Simulation summary

Crystal; Space group; Case; Method; Result
Mo4IrPt2Ag; Pmm2; +0.75% (001) biaxial strain; r²SCAN; calculated E_gap 0.00 eV
CoNiB; Ima2; -1% (001) biaxial strain; MACE-MPA-0 (machine-learned potential); volume 8.6 Å³/atom
Mn2FePtNi4; Pmm2; +3% (010) biaxial strain; GGA-PBEsol; volume 11.7 Å³/atom
MnRh2Cu2; P4/mmm; -; GGA-PBE; maximum spin magnetic moment on a single atom 3.300 μ_B